Calculated properties

PET-OMat-S (machine-learned potential) predicts that Sn4Se3Te in R-3m (-0.75% biaxial strain in the (0001) plane) (remark: without LO-TO splitting) has a highest zone-center phonon of 156 cm-1. MACE-MPA-0 (machine-learned potential) predicts that LaBiFeAlO6 in R3 (remark: not the ground state; without LO-TO splitting) has a highest zone-center phonon of 589 cm-1. PET-OMat-S (machine-learned potential) predicts that HfCoGe2 in P4/nmm (+4.5% (110) biaxial strain, out-of-plane dimension fixed) (remark: without LO-TO splitting) has a highest zone-center phonon of 269 cm-1. HSE predicts that CsNaHgSe2 in I-4m2 (remark: without LO-TO splitting) has a highest zone-center phonon of 229 cm-1. SevenNet-l3i5 (machine-learned potential) predicts that BaAu2BP in I4mm (remark: doubtful: it relaxed to a cell whose proportions differ from the given one's by over 8%; without LO-TO splitting) has a highest zone-center phonon of 675 cm-1. MACE-MPA-0 (machine-learned potential) gives YScGe2O7 in C2 ((001) biaxial strain, ε = -1.6%) (remark: without LO-TO splitting) a highest zone-center phonon of 846 cm-1. HSE gives LaNiCuGa in R3m (remark: without LO-TO splitting) a highest zone-center phonon of 217 cm-1. GGA-PBEsol predicts that Cu2AgZn in P4/mmm (fixed Pd2AgZn cell) (remark: without LO-TO splitting) has a highest zone-center phonon of 171 cm-1. CHGNet 0.3.0 (machine-learned potential) predicts that Ir4Cu3 in R3 (P = 5 GPa) (remark: without LO-TO splitting) has a highest zone-center phonon of 197 cm-1. r²SCAN gives MgAg2GeSe4 in I-42m (remark: without LO-TO splitting) a highest zone-center phonon of 287 cm-1. PET-OMAD-S (machine-learned potential) gives Pt2MgGa in P4/mmm (remark: without LO-TO splitting) a highest zone-center phonon of 286 cm-1. GGA-PBEsol predicts that Ag2ZnSiO4 in Pc (uniaxially strained by +0.5% along [001]) (remark: without LO-TO splitting) has a highest zone-center phonon of 899 cm-1. r²SCAN gives TaCoRh in C2/m ((001) biaxial strain, ε = -1%) (remark: without LO-TO splitting) a highest zone-center phonon of 256 cm-1. HSE gives InAlSe3 in Cc (remark: without LO-TO splitting) a highest zone-center phonon of 408 cm-1. HSE gives fluorite-type FeSi2 (+1% (111) biaxial strain, out-of-plane dimension fixed) (remark: without LO-TO splitting) a highest zone-center phonon of 316 cm-1. GGA-PBEsol predicts that L12 Ni3Sn in Pm-3m (+3% biaxial strain in the (001) plane, other dimensions held) (remark: without LO-TO splitting) has a highest zone-center phonon of 233 cm-1. EAM (force field) predicts that B2 CoAl in Pm-3m (+3% biaxial strain in the (111) plane, other dimensions held) (remark: without LO-TO splitting) has a highest zone-center phonon of 277 cm-1. GGA-PBEsol predicts that Y4Au3Li in P4/mmm ((001) biaxial strain, ε = -1.2%) (remark: without LO-TO splitting) has a highest zone-center phonon of 332 cm-1. GGA-PBEsol predicts that BaCaAu2Ag2 in P-3m1 (remark: without LO-TO splitting) has a highest zone-center phonon of 180 cm-1. GGA-PBEsol predicts that Sc4In3N7 in R3m (remark: without LO-TO splitting) has a highest zone-center phonon of 624 cm-1. GGA-PBEsol predicts that WRh3 in P63/mmc (remark: without LO-TO splitting) has a highest zone-center phonon of 254 cm-1. GGA-PBEsol gives Ca2AuIn in P4/mmm (remark: without LO-TO splitting) a highest zone-center phonon of 197 cm-1. PET-OMat-S (machine-learned potential) predicts that HgGa4Sb4Te in R3m (remark: without LO-TO splitting) has a highest zone-center phonon of 209 cm-1. PET-MAD-S 1.6 (machine-learned potential) gives CaLaNi2Si4 in Amm2 (remark: without LO-TO splitting) a highest zone-center phonon of 371 cm-1.